| Compound | Symmetry | System | Theory | Remark | Result |
|---|---|---|---|---|---|
| CdAt$_3$ | C2, monoclinic | Te at the At position (site 1 of 4), 1 out of 24 | DFT-PBEsol | - | M$_{tot}$ per cell 1 μB; maximum atom-resolved spin moment 0.385 μB |
| La$_3$Ni$_3$Ge$_2$ | Cmcm, orthorhombic | (110) slab, film thickness 7.8 Å | hybrid DFT (HSE06) | - | calculated band gap 0.00 eV |
| Pt$_2$ZnGa$_2$ | P4/mbm, tetragonal | (100) slab, film thickness 10.4 Å | PET-OMat-S (machine-learned potential) | - | surface formation energy 1.24 J/m2 |
| Pb$_4$SnSe$_2$Te$_3$ | Cm, monoclinic | (010) slab, film thickness 4.4 Å | hybrid DFT (HSE06) | - | surface formation energy 0.16 J/m2 |
| Ru$_2$AlSi | P4/mmm, tetragonal | (110) slab, film thickness 8.3 Å | MS-B86bl | doubtful: it includes the strain energy of another functional's geometry | surface formation energy 2.35 J/m2 |
| Ta3V2CN4 | P-6m2 | neutral N vacancy (next to 6 Ta), 40-atom cell | r²SCAN+SOC | - | DOS near E$_F$ (about ±0.4 eV) 0.337 states/eV per atom |
| AgZnIn | P3m1 | neutral In vacancy, 27-atom cell, from the pure elements | hybrid DFT (HSE06) | doubtful: it includes the strain energy of another functional's geometry | formation energy E$_f$ 0.35 eV |
| AgIn$_4$ | I4/m, tetragonal | (110) slab, film thickness 9.8 Å | DFT (r2SCAN) | doubtful: the k-mesh, or the interpolation on it, may be too coarse | DOS near E$_F$ (about ±0.2 eV) 0.410 states/eV per atom |
| TaW4Mo | P21/m | - | DFT (r2SCAN) | - | DOS near E$_F$ (about ±0.4 eV) 0.395 states/eV per atom |
| CaInO$_2$Cl | C2/m, monoclinic | - | HISS | - | calculated minimum vertical band gap 5.449 eV |
| CdHgZn$_6$Te$_8$ | Cm, monoclinic | neutral Cd self-interstitial, supercell size: 32 atoms | hybrid DFT (HSE06) | - | maximum host-atom displacement 2.746 Å |
| RbSbTe$_2$ | R3m, rhombohedral | (11-20) slab, film thickness 8.9 Å | DFT-PBEsol | - | E$_{vac}$ − E$_{VBM}$ 4.11 eV |